Task: estimate the r²SCAN result for CoPt2 in Pnma.
Answer: 3d orbital population per Co atom (occupied states) 7.6, centroid of the occupied Co 3d PDOS (E<sub>F</sub> = 0) -2.80 eV, 5d orbital population per Pt atom (occupied states) 9.0 and centroid of the occupied Pt 5d PDOS (E<sub>F</sub> = 0) -3.66 eV

Q: What does r2SCAN+rVV10 give for monoclinic ordered La<sub>3</sub>BiTe<sub>1.5</sub>S<sub>0.5</sub> in C2/m?
A: The 5d orbital population per La atom (occupied states) is 2.1, the 4f orbital population per La atom (occupied states) is 0.2, the centroid of the occupied La 4f PDOS (E<sub>F</sub> = 0) is -2.03 eV, the 6s orbital population per Bi atom (occupied states) is 1.5, the centroid of the occupied Bi 6s PDOS (E<sub>F</sub> = 0) is -10.90 eV and the 6p orbital population per Bi atom (occupied states) is 3.6.

Task: estimate the r²SCAN result for tetragonal Ba<sub>2</sub>CaAu<sub>3</sub>Sn<sub>4</sub> in P-4m2.
Answer: 5p orbital population per Sn atom (occupied states) 3.3 and centroid of the occupied Sn 5p PDOS (E<sub>F</sub> = 0) -2.17 eV

Task: estimate the r²SCAN result for hexagonal Zr<sub>9</sub>W<sub>4</sub>Ni in P6<sub>3</sub>/mmc.
Answer: 4d orbital population per Zr atom (occupied states) 3.0, centroid of the occupied Zr 4d PDOS (E<sub>F</sub> = 0) -1.55 eV, 5d orbital population per W atom (occupied states) 5.0, centroid of the occupied W 5d PDOS (E<sub>F</sub> = 0) -2.07 eV, 3d orbital population per Ni atom (occupied states) 8.8 and centroid of the occupied Ni 3d PDOS (E<sub>F</sub> = 0) -2.47 eV

Q: What does r2SCAN+rVV10 give for triclinic C<sub>22</sub>H<sub>24</sub>O<sub>6</sub>S<sub>2</sub> in P-1?
A: The 2p orbital population per C atom (occupied states) is 2.7, the DOS-weighted average of E − E<sub>VBM</sub> over occupied C 2p states is -5.31 eV, the 1s orbital population per H atom (occupied states) is 0.7, the DOS-weighted average of E − E<sub>VBM</sub> over occupied H 1s states is -5.64 eV, the 2p orbital population per O atom (occupied states) is 4.3 and the DOS-weighted average of E − E<sub>VBM</sub> over occupied O 2p states is -4.65 eV.

Q: What does r²SCAN give for tetragonal LuTiSi in P4/nmm?
A: The 3p orbital population per Si atom (occupied states) is 3.3 and the centroid of the occupied Si 3p PDOS (E<sub>F</sub> = 0) is -2.55 eV.

Q: What does r2SCAN+U+rVV10 give for triclinic BaCrSn<sub>2</sub>F<sub>8</sub> in P-1?
A: The 5p orbital population per Sn atom (occupied states) is 0.9, the DOS-weighted average of E − E<sub>VBM</sub> over occupied Sn 5p states is -4.76 eV, the 2p orbital population per F atom (occupied states) is 5.7 and the DOS-weighted average of E − E<sub>VBM</sub> over occupied F 2p states is -5.02 eV.

Task: estimate the r2SCAN+rVV10 result for Bi2CuInSe5 in Cmc21.
Answer: 6s orbital population per Bi atom (occupied states) 1.9, DOS-weighted average of E − E<sub>VBM</sub> over occupied Bi 6s states -11.14 eV, 6p orbital population per Bi atom (occupied states) 2.3, 3d orbital population per Cu atom (occupied states) 9.7, DOS-weighted average of E − E<sub>VBM</sub> over occupied Cu 3d states -2.00 eV and 5s orbital population per In atom (occupied states) 1.0

Q: What does r²SCAN give for rhombohedral Nd<sub>2</sub>Fe<sub>15</sub>Co<sub>2</sub> in R-3m?
A: The 5d orbital population per Nd atom (occupied states) is 2.6, the centroid of the occupied Nd 5d PDOS (E<sub>F</sub> = 0) is -2.35 eV, the 3d orbital population per Fe atom (occupied states) is 6.7, the centroid of the occupied Fe 3d PDOS (E<sub>F</sub> = 0) is -2.58 eV, the 3d orbital population per Co atom (occupied states) is 7.7 and the centroid of the occupied Co 3d PDOS (E<sub>F</sub> = 0) is -2.69 eV.

Task: estimate the r²SCAN result for monoclinic Ba<sub>2</sub>Y<sub>2</sub>O<sub>5</sub> in C2/m.
Answer: 5p orbital population per Ba atom (occupied states) 5.9, DOS-weighted average of E − E<sub>VBM</sub> over occupied Ba 5p states -10.91 eV, 4d orbital population per Y atom (occupied states) 1.3, DOS-weighted average of E − E<sub>VBM</sub> over occupied Y 4d states -2.01 eV, 2p orbital population per O atom (occupied states) 5.1 and DOS-weighted average of E − E<sub>VBM</sub> over occupied O 2p states -1.42 eV

Q: What does r2SCAN+rVV10 give for monoclinic CH<sub>6</sub>O<sub>8</sub>P<sub>2</sub>Pu in P2<sub>1</sub>/c?
A: The 6d orbital population per Pu atom (occupied states) is 1.4, the DOS-weighted average of E − E<sub>VBM</sub> over occupied Pu 6d states is -4.18 eV, the 5f orbital population per Pu atom (occupied states) is 4.7, the DOS-weighted average of E − E<sub>VBM</sub> over occupied Pu 5f states is -0.93 eV, the 1s orbital population per H atom (occupied states) is 0.4 and the DOS-weighted average of E − E<sub>VBM</sub> over occupied H 1s states is -6.26 eV.

Task: estimate the r²SCAN result for orthorhombic CoNi<sub>5</sub>Al<sub>6</sub> in Cmmm.
Answer: 3d orbital population per Co atom (occupied states) 8.0, centroid of the occupied Co 3d PDOS (E<sub>F</sub> = 0) -2.40 eV, 3d orbital population per Ni atom (occupied states) 9.0, centroid of the occupied Ni 3d PDOS (E<sub>F</sub> = 0) -2.48 eV, 3p orbital population per Al atom (occupied states) 2.4 and centroid of the occupied Al 3p PDOS (E<sub>F</sub> = 0) -4.58 eV

Q: What does r²SCAN give for hexagonal Ta<sub>2</sub>Ni<sub>3</sub>Ge in P6<sub>3</sub>/mmc?
A: The 5d orbital population per Ta atom (occupied states) is 4.1, the centroid of the occupied Ta 5d PDOS (E<sub>F</sub> = 0) is -2.56 eV, the 3d orbital population per Ni atom (occupied states) is 8.8, the centroid of the occupied Ni 3d PDOS (E<sub>F</sub> = 0) is -2.51 eV, the 4s orbital population per Ge atom (occupied states) is 1.3 and the centroid of the occupied Ge 4s PDOS (E<sub>F</sub> = 0) is -10.21 eV.

Task: estimate the r2SCAN+U result for monoclinic Ba<sub>2</sub>PuO<sub>2</sub>(AsO<sub>4</sub>)<sub>2</sub> in C2/m.
Answer: 4s orbital population per As atom (occupied states) 0.5, DOS-weighted average of E − E<sub>VBM</sub> over occupied As 4s states -7.52 eV, 4p orbital population per As atom (occupied states) 1.2, DOS-weighted average of E − E<sub>VBM</sub> over occupied As 4p states -4.11 eV, 2p orbital population per O atom (occupied states) 4.8 and DOS-weighted average of E − E<sub>VBM</sub> over occupied O 2p states -2.03 eV

Task: estimate the r²SCAN result for monoclinic La<sub>2</sub>Ir<sub>2</sub>Ge in C2/c.
Answer: 5d orbital population per La atom (occupied states) 2.1, centroid of the occupied La 5d PDOS (E<sub>F</sub> = 0) -2.83 eV, 4f orbital population per La atom (occupied states) 0.2, centroid of the occupied La 4f PDOS (E<sub>F</sub> = 0) -2.15 eV, 5d orbital population per Ir atom (occupied states) 8.0 and centroid of the occupied Ir 5d PDOS (E<sub>F</sub> = 0) -2.74 eV

Task: estimate the r2SCAN+U+rVV10 result for Rb3CuBr5 in I422.
Answer: 4p orbital population per Rb atom (occupied states) 6.0, DOS-weighted average of E − E<sub>VBM</sub> over occupied Rb 4p states -9.25 eV, 3d orbital population per Cu atom (occupied states) 9.4, DOS-weighted average of E − E<sub>VBM</sub> over occupied Cu 3d states -3.43 eV, 4p orbital population per Br atom (occupied states) 5.7 and DOS-weighted average of E − E<sub>VBM</sub> over occupied Br 4p states -1.22 eV

Q: What does r²SCAN give for BaLaAl2Ge2 in P-3m1?
A: The 3p orbital population per Al atom (occupied states) is 2.2, the centroid of the occupied Al 3p PDOS (E<sub>F</sub> = 0) is -3.28 eV, the 4s orbital population per Ge atom (occupied states) is 1.3, the centroid of the occupied Ge 4s PDOS (E<sub>F</sub> = 0) is -9.27 eV, the 4p orbital population per Ge atom (occupied states) is 3.3 and the centroid of the occupied Ge 4p PDOS (E<sub>F</sub> = 0) is -2.97 eV.

Task: estimate the r²SCAN result for orthorhombic BaNi<sub>5</sub>Sn<sub>2</sub> in Immm.
Answer: 5p orbital population per Ba atom (occupied states) 5.9, centroid of the occupied Ba 5p PDOS (E<sub>F</sub> = 0) -13.01 eV, 3d orbital population per Ni atom (occupied states) 9.0, centroid of the occupied Ni 3d PDOS (E<sub>F</sub> = 0) -1.57 eV, 5s orbital population per Sn atom (occupied states) 1.6 and centroid of the occupied Sn 5s PDOS (E<sub>F</sub> = 0) -7.69 eV

Q: What does r²SCAN give for orthorhombic BaNiIn<sub>4</sub> in Cmcm?
A: The 5p orbital population per Ba atom (occupied states) is 5.9, the centroid of the occupied Ba 5p PDOS (E<sub>F</sub> = 0) is -13.47 eV, the 3d orbital population per Ni atom (occupied states) is 8.9, the centroid of the occupied Ni 3d PDOS (E<sub>F</sub> = 0) is -1.62 eV, the 5s orbital population per In atom (occupied states) is 1.3 and the centroid of the occupied In 5s PDOS (E<sub>F</sub> = 0) is -5.21 eV.

Task: estimate the r²SCAN result for rhombohedral CaLa<sub>2</sub>NiPt<sub>8</sub> in R-3m.
Answer: 5d orbital population per Pt atom (occupied states) 9.0 and centroid of the occupied Pt 5d PDOS (E<sub>F</sub> = 0) -3.30 eV

Q: What does r²SCAN give for orthorhombic Gd<sub>4</sub>O<sub>4</sub>Se<sub>3</sub> in Amm2?
A: The 5d orbital population per Gd atom (occupied states) is 1.3, the DOS-weighted average of E − E<sub>VBM</sub> over occupied Gd 5d states is -3.63 eV, the 4f orbital population per Gd atom (occupied states) is 7.1, the DOS-weighted average of E − E<sub>VBM</sub> over occupied Gd 4f states is -4.15 eV, the 2p orbital population per O atom (occupied states) is 4.8 and the DOS-weighted average of E − E<sub>VBM</sub> over occupied O 2p states is -3.50 eV.

Task: estimate the r²SCAN result for Pd8PtGe2 in C2/m.
Answer: 4p orbital population per Ge atom (occupied states) 2.6 and centroid of the occupied Ge 4p PDOS (E<sub>F</sub> = 0) -4.50 eV

Q: What does r²SCAN give for VNi4Ge in C2/m?
A: The 4p orbital population per Ge atom (occupied states) is 3.3 and the centroid of the occupied Ge 4p PDOS (E<sub>F</sub> = 0) is -4.87 eV.

Q: What does r²SCAN give for monoclinic RbLiZn<sub>3</sub>O<sub>4</sub> in Cm?
A: The 4p orbital population per Rb atom (occupied states) is 5.9, the DOS-weighted average of E − E<sub>VBM</sub> over occupied Rb 4p states is -9.90 eV, the 3d orbital population per Zn atom (occupied states) is 9.9, the DOS-weighted average of E − E<sub>VBM</sub> over occupied Zn 3d states is -4.72 eV, the 2p orbital population per O atom (occupied states) is 5.4 and the DOS-weighted average of E − E<sub>VBM</sub> over occupied O 2p states is -2.27 eV.